Compound & Space group & Theory & Remark & ΔH$_{mix}$ relative to MnGaGe (P4/nmm) and MnAlGe (P4/nmm) [meV atom⁻¹] \\
\hline
Mn$_2$AlGaGe$_2$ & Imma & DFT (LDA) & doubtful: it includes the strain energy of another functional's geometry & -15.36 \\